Crystal, System, Functional, Remark, Result
clean NiAl(110) surface, "ordered monolayer of the phosphonic acid C6H7O3P (R-PO(OH)2 → RPO3H* + ½ H2, R = phenyl), 4.33 molecules per nm², 2 per cell", optB88-vdW on rev-vdW-DF2 geometries, not checked against measurements, grafting energy per molecule from the vapour onto the ungrafted surface (favourable when negative) -2.87 eV
clean AlN(10-10) surface, "ordered monolayer of the carboxylic acid C13H26O2 (R-COOH → RCOO* + H*, R = dodecyl, H* on a surface anion), 2.59 molecules per nm², 2 per cell", r²SCAN+rVV10 on rev-vdW-DF2 geometries, not checked against measurements, grafting energy per molecule from the vapour onto the ungrafted surface (favourable when negative) -5.63 eV
"β-Ga2O3, clean (010) surface", "ordered monolayer of the alcohol C12H26O (R-OH → RO* + H*, R = dodecyl, H* on a surface anion), 4.37 molecules per nm², 3 per cell", optB88-vdW on rev-vdW-DF2 geometries, "not checked against measurements; the uncoated surface has a lower, rebuilt form", grafting energy per molecule from the vapour onto the ungrafted surface (favourable when negative) -3.14 eV
unmodified tungsten (110), "ordered monolayer of the alcohol C10H5F17O (R-OH → RO* + ½ H2, R = 1H,1H,2H,2H-perfluorodecyl), 2.36 molecules per nm², 1 per cell", rev-vdW-DF2, not checked against measurements, grafting energy per molecule from the vapour onto the ungrafted surface (favourable when negative) -2.25 eV; grafting energy per unit area from the vapour onto the ungrafted surface (negative = favourable) -5.3 eV/nm²; work function of the surface without the monolayer 5.06 eV
bare GaN(10-10), "ordered monolayer of the alcohol C18H38O (R-OH → RO* + H*, R = octadecyl, H* on a surface anion), 3.04 molecules per nm², 1 per cell", BEEF-vdW on rev-vdW-DF2 geometries, not checked against measurements, grafting energy per molecule from the vapour onto the ungrafted surface (favourable when negative) -3.29 eV
unmodified tantalum (110), "ordered monolayer of the thiol C11H24S (R-SH → RS* + ½ H2, R = undecyl), 4.35 molecules per nm², 1 per cell", BEEF-vdW on rev-vdW-DF2 geometries, not checked against measurements, grafting energy per molecule from the vapour onto the ungrafted surface (favourable when negative) -3.22 eV; work function of the surface without the monolayer 5.01 eV
unmodified rhodium (111), "ordered monolayer of the alcohol C10H5F17O (R-OH → RO* + ½ H2, R = 1H,1H,2H,2H-perfluorodecyl), 2.68 molecules per nm², 1 per cell", BEEF-vdW on rev-vdW-DF2 geometries, not checked against measurements, grafting energy per molecule from the vapour onto the ungrafted surface (favourable when negative) -0.86 eV; work function of the surface without the monolayer 5.36 eV
unmodified nickel (111), "ordered monolayer of the carboxylic acid C7H5F9O2 (R-COOH → RCOO* + ½ H2, R = 1H,1H,2H,2H-perfluorohexyl), 2.4 molecules per nm², 1 per cell", rev-vdW-DF2, not checked against measurements, grafting energy per molecule from the vapour onto the ungrafted surface (favourable when negative) -1.26 eV; grafting energy per unit area from the vapour onto the ungrafted surface (negative = favourable) -3.0 eV/nm²; work function of the surface without the monolayer 5.36 eV